diffusion of the pair of substitutional S and a vacancy on Si sites along the (112)[1-10] symmetric tilt grain boundary in C11b MoSi2 | RPBE (remark: not checked against measurements) | point-defect segregation energy from bulk MoSi$_2$ (negative if exothermic) -2.06 eV
diffusion of the Mo vacancy along the coincidence interface of tetragonal MoSi2(110) with N-terminated TiN(111), 4:9 coincidence cell, rotation angle 0.1°, TiN strained by 0.9% and 0.6% | RPBE (remark: the same calculation in r2SCAN missed its lab check; an idealized interface; not relaxed in its magnetic state) | point-defect segregation energy from bulk MoSi$_2$ (negative if exothermic) -2.78 eV